First-principles data

Formula	Symmetry	Case	Functional	Result
ZrGeO4	I41/a	+1.6% biaxial strain in the (100) plane	HSE06	theoretical E_g^dir 5.921 eV; E_strained − E_unstrained 6.160 meV atom⁻¹; mean biaxial stress (tension positive) 5.767 GPa
ordered ZrS₁.₅Se₀.₅	C2/m, no. 12	-	HISS	theoretical E_g^dir 1.844 eV
RaAlInTe4	I222	+2.4% uniaxial strain along [100]	HSEsol	theoretical E_g^dir 2.169 eV
KZnP	P63/mmc	on the lattice of RbZnP	HSE06	theoretical E_g^dir 1.193 eV